compound  space group  case  functional  remark  result
OPb  P4/nmm  fixed SnO cell  PBE+D3(BJ)  without LO-TO splitting  ω_max(Γ) 477 cm⁻¹
ordered Zr0.4Ti0.6N  I4/mmm  (001) biaxial strain, ε = -1.5%  DFT (PBEsol)  -  D(E) averaged from about 0.2 eV below to about 0.2 eV above EF 0.389 states/eV per atom; strain energy per atom 10.29 meV atom⁻¹; avg. in-plane stress (+ = tension) -11.06 GPa